DFT results

compound & space group & case & method & remark & result \\
\hline
fcc-Rh(111)/N/fcc-Rh(111) with an interfacial N areal density of 7.1 nm⁻² & - & listed from the bottom up, close-packed rows parallel, the two leads twinned & PBEsol + Landauer transport & the same calculation in r2SCAN missed its lab check on sharp joins of pure metals; an idealized interface & specific resistance 0.563 fΩ m²; mean electron reflectance 54.9 %; area-normalized Landauer conductance 0.9764 ×10¹⁵ S/m² \\
bcc Mo(110) / CrB-type ZrAl(001) junction & - & listed from the bottom up, matched at 14:5 surface cells, strained by up to 2.1%, each crystal's close-packed rows turned from the last one's by 7° & RPBE & the same calculation in r2SCAN missed its lab check; an idealized interface; a lower structure may exist & interfacial work of adhesion, ZrAl overlayer on Mo 3.29 J m⁻² \\
unsupported (001) nanosheet comprising 8 cationic layers of orthorhombic Pca21-HfO2 & - & polar axis c, with 2 H2O taken up on each face per 26 Å² cell, faces named by its polarization as cut & r2SCAN+rVV10 & not checked against measurements; the film left that phase as it relaxed, and what it became depends on the search & excess stress per surface in the direction of the 5.01 Å cell edge (positive values tensile) -10.85 N/m; excess stress per surface transverse to the 5.01 Å cell edge (positive values tensile) -9.42 N/m; unsigned excess shear stress τ per film face along the cell's 5.01 Å side 0.04 N/m \\
a 4-atom Rh cluster on α-cristobalite SiO2(101) with 4.9 F per nm² & - & unreacted with the surface & HSE06+D3(BJ)//r2SCAN+rVV10 & the same calculation in r2SCAN+rVV10 missed its lab check; rests on an intact structure that is metastable against reacting with the surface; the flat form isn't level & energy of the heaped or upright form less the flat-lying form -0.17 eV \\
gaseous i-Si4H10 & - & name: isotetrasilane & ωB97X-D3(BJ) & - & zero-point energy 2.306 eV \\
a-InGaZnO (In:Ga:Zn = 4:2:3) & - & O atom (bonded to 2 In and 2 Ga; 3.22 Å from the defect) at an O vacancy (charge 0; the missing O was bonded to 2 In and 1 Ga; nearest metals Ga at 1.4 Å, In at 1.8 Å, In at 2.3 Å, Zn at 2.7 Å and Zn at 3.4 Å) & HSE06 on r2SCAN geometries & such values missed their lab check; a learned potential made the glass & ¹⁷O quadrupolar coupling constant C_Q 4.40 MHz \\
the gas-phase ligand exchange Pt(CH3)2(CO)2 + SiH2Cl2 → Pt(CH3)Cl(CO)2 + SiH2ClCH3 & - & - & PW6B95-D3(BJ)//ωB97X-D3(BJ) & not checked against measurements & ΔrH(298 K) -15.4 kJ mol⁻¹ \\
the gas-phase dissociation FeO(OH)2 → FeO(OH) + OH & - & - & B2GP-PLYP-D3(BJ)//ωB97X-D3(BJ) & not checked against measurements; the double hybrid and the other functionals disagree; spin-contaminated; a ground state's spin is unsure & bond dissociation energy (BDE) at 0 K 1.89 eV \\
polar orthorhombic (Pca21) ZrO2 with Al on 6.25% of the cation sites and Ta on 6.25% of the cation sites & - & (001) film at -2% biaxial strain, one quasi-random Zr28Al2Ta2O64 cell & r2SCAN+rVV10 & not checked against measurements & mean static dielectric constant at fixed strain 23.7; out-of-plane static dielectric constant at fixed strain 26.9; mean electronic dielectric constant 5.02; κ along the long axis a (static, fixed strain) 20.0; ε22^S (static) 24.2; polar-axis (c) static dielectric constant, strain-clamped 26.9 \\
transition state in the aqueous oxidation of the Ge-Ge bond of Ge(SiH3)2(OH)-GeH3 (a cluster model of SiGe) by peracetic acid & - & 3 further explicit waters, etchant at 1 mol/L, one-step oxidation; at this point: 3 Ge-O bonds form, Ge-Ge breaks and O-O breaks & ωB97M-V/SMD//B3LYP-D4 & probably too high, as this functional overestimates saddles with a long O-O bond & Ge-Ge WBO (bond to leaving group) 0.67; IAO charge on the central Ge atom 0.44 e; IAO charge on the leaving Ge 0.34 e \\
reaction of [In(H2O)6]³⁺ with H2NSO3⁻ in water to give [In(H2NSO3)(H2O)5]²⁺ and H2O & - & ligand, in any protonation state: sulfamate & ωB97M-V/SMD//B3LYP-D4 with 12 explicit outer waters & this method missed its lab check; the method's mean absolute error on like measurements is 1.8 log units & log₁₀ K_bind (25 °C) -0.8; standard Gibbs free energy of reaction at 25 °C 4.3 kJ mol⁻¹ \\
Ge(111), with one H on each top Ge atom & - & etch step (*Ge)3GeH + H2O(g) → (*Ge)2GeH(OH) + *GeH (H2O breaking the Ge-Ge back bond), 1.25 nm² cell & HSE06-D3(BJ)//r2SCAN+rVV10 & not checked against measurements & E_ads = E(surface + reactant) − E(surface) − E(reactant) -0.11 eV; energy of reaction (infinitely separated reactants to product) 1.04 eV \\
amorphous In-Ga-Zn oxide (In:Ga:Zn = 2:3:1) & - & O atom (bonded to 1 In and 2 Ga; 2.83 Å from the defect) at an O vacancy (charge 0; the missing O was bonded to 1 In and 2 Ga; nearest metals Ga at 1.5 Å, Ga at 1.5 Å, In at 2.3 Å, Ga at 2.7 Å and Ga at 3.5 Å) & LAK on r2SCAN geometries & such values missed their lab check; a learned potential made the glass; the sign means little, as η is near 1 & ¹⁷O quadrupolar coupling constant C_Q -3.49 MHz \\
Al & Fm-3m & Bi on Al's site at the 1/2⟨110⟩ edge dislocation, Burgers vector 1/2⟨110⟩, line along ⟨112⟩, glide plane (111), one defect per 9.8 Å of line & DFT (PBEsol) & the same calculation in r2SCAN missed its lab check & binding energy to the dislocation (positive = attractive) 0.83 eV \\
wurtzite GaN & P63mc & Li on Ga's site next to a vacancy of N, net spin 1 μB at charge 0 and 0 μB at charge -1, in a metastable form at charge -1 & hybrid DFT (HSE06) & one charge is never the lowest (negative U); from an extrapolated curve; such barriers missed their lab check, and real ones can be far lower & classical barrier for hole capture at charge state -1 (configuration-coordinate diagram) 0.05 eV \\
bare W(110) slab & - & 1,3-dimethylimidazol-2-ylidene adsorbed, 1.13 nm² cell & rev-vdW-DF2//r2SCAN+rVV10 & this method missed its lab check on desorption & molecular adsorption energy (negative if bound) -3.63 eV \\
low-density a-InGaZnO4 (ρ = 5.24 g/cm³) & - & 24 Zn atoms, defect-free, quenched sample 6 & HSE06 on r2SCAN geometries & such values missed their lab check; a learned potential made the glass & mean absolute ⁶⁷Zn quadrupolar coupling constant C_Q over all sites 28.3 MHz; average absolute ⁶⁷Zn NQCC (C_Q) across the 3 sites bonded to 3 O atoms 51.5 MHz; average absolute ⁶⁷Zn NQCC (C_Q) across the 18 sites bonded to 4 O atoms 25.9 MHz; average absolute ⁶⁷Zn NQCC (C_Q) across the 3 sites bonded to 5 O atoms 18.8 MHz \\
gaseous CrI & - & name: chromium monoiodide & ωB97M-V//ωB97X-D3(BJ) & a ground state's spin is unsure & energy of the optimised anion relative to the vertically formed anion -0.12 eV \\
an isolated pair of neutral Al and Ir atoms & - & lowest electronic state found, head-on collision, by centre-of-mass energy & scalar-relativistic PBE0 & not checked against measurements & distance of closest approach at 300 eV 0.792 Å; distance of closest approach at 1000 eV 0.560 Å; distance of closest approach at 3000 eV 0.3904 Å \\
*SiH2Cl → *SiHCl + *H over Mo(111) & - & - & rev-vdW-DF2 & this method missed its lab check; only an estimate, as no saddle converged; a reactant or product has no intact minimum; further bonds break past the saddle & reaction barrier measured from the adsorbed reactant 0.22 eV \\
alpha-aluminium oxide & - & substitutional Zn on the Al site (Zn_Al), charge 0, spin 1/2, about C1 symmetry, nucleus: O with 4 Al at 1.86 to 1.99 Å, 2.65 Å from the atom with the most spin & hybrid DFT (HSE06) & - & isotropic hyperfine parameter a for ¹⁷O -5.03 MHz; anisotropic ¹⁷O hyperfine coupling constant b (A∥ = a + 2b) -7.25 MHz; ¹⁷O nuclear quadrupole coupling e²Qq/h 1.72 MHz; quadrupolar asymmetry parameter ηQ 0.71; Voronoi spin population of the atom 0.041 electrons; PAW-sphere s spin population of the atom 0.001 electrons \\
unsupported (101) nanosheet comprising 8 cationic layers of orthorhombic Pca21-Hf0.5Zr0.5O2 & - & polar axis c, Hf and Zr in alternate planes, with 1 × (O replaced by NH) on each face per 37 Å² cell & HSE06 on r2SCAN+rVV10 geometries & not checked against measurements; sensitive to the arrangement of H & E_vac(P+ face) − E_vac(P− face) -1.69 eV; IE shift vs. bare film (from bulk Ev, avg. of both faces) -0.49 eV \\
gaseous GaC3H7S2 in the saturated vapor over solid Ga2(C2H4S2)2(Me)2 (C2H4S2 has SMILES [S-]CC[S-]) & - & molecular crystal, space group P-1, 1 formula unit per primitive cell & r2SCAN+rVV10//rev-vdW-DF2 & the same calculation in rev-vdW-DF2 missed its lab check on differences between like compounds; melting and decomposition are ignored; a free molecule has an imaginary mode & equilibrium mole fraction at the temperature corresponding to a vapor pressure of 1 mmHg 0.10 \\
Al(CH3)3 on a clean RuO2(110) slab & - & coverage 0.85 per nm², reacted: split into AlCH3 (on O and Ru) and C2H6 (unbound), 2 Al-C bonds opened and 1 C-C bond formed & rev-vdW-DF2 & the same calculation in r2SCAN+rVV10 missed its lab check; counts from the monomer, though the vapour can be largely dimers; other products may be lower & reactive adsorption energy from the gas (negative if exothermic) -4.16 eV \\